First-principles data

compound	space group	case	theory	remark	result
β-trisilicon tetranitride	P63/m, no. 176	O substitutional on N, charge -2, spin 1/2, on the N site with 3 Si at a mean 1.74 Å, about C1 symmetry, nucleus: Si with 3 N at 1.80 to 1.84 Å, 2.72 Å from the atom with the most spin	r²SCAN on HSE06 geometries	this charge is never the stable one	integrated spin magnetization in the atom's Voronoi volume 0.163 electrons
alpha-quartz silicon(IV) oxide	P3221, no. 154	C substitutional on O paired with a C substitutional on Si, charge +1, C1 symmetry, local vibrational mode: the highest of 3	RPBE at r²SCAN's lattice	its lab check passed, but had no case like this	harmonic wavenumber 1447 cm^-1
wurtzite Al0.75Sc0.25N with Lu on 4.17% of the cation sites	-	stress-free, one quasi-random Al34Sc12Lu2N48 cell	r²SCAN+rVV10	-	volume/cation 22.88 Å3; ratio of lattice constants c/a 1.546; mean wurtzite internal parameter u 0.3922
amorphous InGaZnO_x (In/Ga/Zn molar ratio 2/1/1)	-	O atom (bonded to 4 In; 3.79 Å from the defect) at an O vacancy holding one H (charge -1; as H on metal; the missing O was bonded to 3 In and 1 Zn; nearest metals In at 2.0 Å, In at 2.1 Å, Zn at 2.3 Å, In at 2.5 Å and Zn at 3.3 Å)	LAK on r²SCAN geometries	such values missed their lab check; a learned potential made the glass; it may ionize in a larger cell; metals trap two of the electrons, and in HSE06 such forms are almost never as stable as charge +1; includes a lasting rearrangement of the glass; the sign means little, as η is near 1	¹⁷O QCC (C_Q) 2.27 MHz